## Ca1 H6 Re1 Sc1 (#216)
PBEsol results
PBEsol (∂P/∂T)_V at 300 K: 5.30 MPa/K

## oP10-chromium tetraboride
PBEsol results
PBEsol (∂P/∂T)_V at 300 K: 4.15 MPa/K

## Ca1 Si2 Zn2 (#139)
PBEsol results
PBEsol (∂P/∂T)_V at 300 K: 3.59 MPa/K

## B2 Pr1 Ru2 (#70)
PBEsol results
PBEsol (∂P/∂T)_V at 300 K: 2.76 MPa/K
absolute value of the average CLTE at 300 K, calculated with PBEsol: 5.0 10⁻⁶/K

## P1 Si1 Tc1 (#8)
PBEsol results
PBEsol (∂P/∂T)_V at 300 K: 3.64 MPa/K

## ScCu2Si2 (I4/mmm)
PBEsol results
PBEsol (∂P/∂T)_V at 300 K: 4.43 MPa/K

## Ag6 Ga1 Zn1 (#225)
PBEsol results
PBEsol (∂P/∂T)_V at 300 K: 6.83 MPa/K

## LiHo2Al (Fm-3m)
PBEsol results
PBEsol (∂P/∂T)_V at 300 K: 1.75 MPa/K
abs((∂p/∂T)_V) (PBEsol, 300 K): 1.75 MPa/K

## B2 ScCd
PBEsol results
PBEsol (∂P/∂T)_V at 300 K: 2.81 MPa/K
abs((∂p/∂T)_V) (PBEsol, 300 K): 2.81 MPa/K

## L12 lanthanum tristannide (#221)
PBEsol results
PBEsol (∂P/∂T)_V at 300 K: 3.24 MPa/K
abs((∂p/∂T)_V) (PBEsol, 300 K): 3.24 MPa/K

## Ba1 F1 Os1 P1 (#129)
PBEsol results
PBEsol (∂P/∂T)_V at 300 K: 2.62 MPa/K
abs((∂p/∂T)_V) (PBEsol, 300 K): 2.62 MPa/K

## Zr6FeAl2 (P-62m)
PBEsol results
PBEsol (∂P/∂T)_V at 300 K: 2.74 MPa/K

## As2 Ca1 Pd2 (#139)
PBEsol results
PBEsol (∂P/∂T)_V at 300 K: 4.81 MPa/K

## Ru1 Sb1 Ta1 (#216)
PBEsol results
PBEsol (∂P/∂T)_V at 300 K: 3.30 MPa/K

## Ga4 Li1 Mg1 (#187)
PBEsol results
PBEsol (∂P/∂T)_V at 300 K: 3.45 MPa/K

## Mo1 Nb2 Si2 (#127)
PBEsol results
PBEsol (∂P/∂T)_V at 300 K: 4.45 MPa/K

## C1 Hf2 N1 Ti4 (#71)
PBEsol results
PBEsol (∂P/∂T)_V at 300 K: 2.55 MPa/K
absolute value of the average CLTE at 300 K, calculated with PBEsol: 5.9 10⁻⁶/K

## Cd2 Hg1 Li1 (#63)
PBEsol results
PBEsol (∂P/∂T)_V at 300 K: 4.59 MPa/K

## La1 P2 Ru2 (#139)
PBEsol results
PBEsol (∂P/∂T)_V at 300 K: 1.84 MPa/K

## B2 Nb4 S1 Sn1 (#187)
PBEsol results
PBEsol (∂P/∂T)_V at 300 K: 3.42 MPa/K

## L12 NbRh3
PBEsol results
PBEsol (∂P/∂T)_V at 300 K: 6.29 MPa/K
absolute value of the average CLTE at 300 K, calculated with PBEsol: 7.5 10⁻⁶/K

## Cu1 Zn1 (#62)
PBEsol results
PBEsol (∂P/∂T)_V at 300 K: 6.93 MPa/K

## Ag1 Zn3 (#194)
PBEsol results
PBEsol (∂P/∂T)_V at 300 K: 6.87 MPa/K
squared average CLTE at 300 K multiplied by the bulk modulus (DFT-PBEsol): 47.3 J/(m³ K²)

## Ca1 Ir1 Si3 (#107)
PBEsol results
PBEsol (∂P/∂T)_V at 300 K: 3.31 MPa/K

## O1 P1 Sm1 Tc1 (#129)
PBEsol results
PBEsol (∂P/∂T)_V at 300 K: 2.48 MPa/K
absolute value of the average CLTE at 300 K, calculated with PBEsol: 7.5 10⁻⁶/K

## Al2BC (R-3m)
PBEsol results
PBEsol (∂P/∂T)_V at 300 K: 5.94 MPa/K

## PrBr3 (praseodymium tribromide) (#176)
PBEsol results
PBEsol (∂P/∂T)_V at 300 K: 1.82 MPa/K
adiabatic temperature rise per unit pressure at 300 K (PBEsol): 12.8 K/GPa

## B4 C4 Pa1 Pr1 (#83)
PBEsol results
PBEsol (∂P/∂T)_V at 300 K: 2.68 MPa/K
absolute value of the average CLTE at 300 K, calculated with PBEsol: 4.9 10⁻⁶/K

## AlB2-type ScB2 (P6/mmm)
PBEsol results
PBEsol (∂P/∂T)_V at 300 K: 3.41 MPa/K
absolute value of the average CLTE at 300 K, calculated with PBEsol: 5.9 10⁻⁶/K